DFT results

hybrid DFT (HSE06) run on orthorhombic CuKSe3Sn in P2221 finished: net moment = 0.00 μB/atom
r2SCAN+rVV10 run on tetragonal Ga2MnSe4 in I-4 finished: net moment = 0.00 μB/atom
DFT (r2SCAN) run on MgNi2P2 in I4/mmm finished: net moment = 0.00 μB/atom
DFT (PBEsol) run on tetragonal Bi4Hg3Li2Pb in P4/mmm finished: net moment = 0.00 μB/atom
DFT (PBEsol) run on orthorhombic La2Pt in Pnma finished: net moment = 0.00 μB/atom
DFT (r2SCAN) run on cubic BiLiTl2 in Fm-3m finished: net moment = 0.00 μB/atom
DFT (r2SCAN) run on monoclinic KO6VW in Cc finished: net moment = 0.00 μB/atom
DFT (r2SCAN) run on rhombohedral BaLi8Zn in R-3m finished: net moment = 0.00 μB/atom
DFT (r2SCAN) run on tetragonal LaP2RhRu in I-4m2 finished: net moment = 0.00 μB/atom
DFT (r2SCAN) run on tetragonal CoO3PScSr2 in P4/nmm (remark: the magnetic order is undecided) finished: net moment = 0.08 μB/atom
r2SCAN+rVV10 run on rhombohedral F6SiSr in R-3m finished: net moment = 0.00 μB/atom
DFT (r2SCAN) run on hexagonal C2NTi2W in P63/mmc finished: net moment = 0.00 μB/atom
DFT (r2SCAN) run on tetragonal Cu2LiO4V in P-42m finished: net moment = 0.00 μB/atom
DFT (r2SCAN) run on tetragonal P2Ru2Th in I4/mmm finished: net moment = 0.00 μB/atom
r2SCAN+U run on tetragonal F5Li5OV in P4/mmm finished: net moment = 0.00 μB/atom
r2SCAN+rVV10 run on tetragonal Cl4ORb2Ti in P4mm finished: net moment = 0.00 μB/atom